HSE06 run on diamond-cubic Ge in Fd-3m, S on Ge's site next to interstitial H, at the measured lattice, charge +1, C3v symmetry (remark: the cell may be too small) finished: length of the H–Ge bond at the defect center in a supercell of 64 lattice sites with single-k-point sampling = 1.520 angstrom, length of the S–H bond at the defect center in a supercell of 64 lattice sites with single-k-point sampling = 2.149 angstrom